Simulation summary

body-centered cubic argon by rVV10 => energy relative to hcp 5.31 meV per atom